Simulation summary

Within r2SCAN, ZnLi2NaF6 in C2/c is found to have a magnetic moment at the Zn site of 0.30 Bohr magnetons. Zn15Cu2Ba2 in R-3m was studied in r2SCAN, where its mean Ba Bader volume equals 25.0 Å³, its mean Cu Bader volume equals 15.0 Å³ and its mean Zn Bader volume equals 16.5 Å³.